According to r2SCAN, Hf substituting for Ga in alpha-Ga2O3 (R-3c) (1 in 16) has a calculated largest Eg near the Fermi energy of 3.382 eV and a calculated energy of the lowest unoccupied state relative to the highest occupied state of 0.000 eV. In experiments on undoped Ga2O3 (α, corundum, R-3c), the band gap is 5.1 eV.

At the M11-L level, a neutral O-site vacancy (3-fold site) in KHfO3 (C2/m, monoclinic) (40-atom simulation cell) shows a calculated largest Eg near the Fermi energy of 2.084 eV and a calculated energy of the lowest unoccupied state relative to the highest occupied state of 2.084 eV.

According to HISS, Na substituting for Sr (site 2 of 2) in Sr4RuGaO8 (Cmmm, orthorhombic) (Na doping level: 12.5%) (remark: not the ground state; doubtful: the cell isn't fully relaxed) has a calculated largest Eg near the Fermi energy of 2.413 eV, a calculated energy of the lowest unoccupied state relative to the highest occupied state of 0.000 eV, a total magnetic moment per cell of 5 μ_B and a largest single-site spin moment (m_max) of 1.876 μ_B.

According to HSE06, N substituting for S (site 2 of 3) in Sn4Ge4S3Se5 (Pm, monoclinic) (1 out of 6) has a calculated largest Eg near the Fermi energy of 0.964 eV and a calculated energy of the lowest unoccupied state relative to the highest occupied state of 0.000 eV.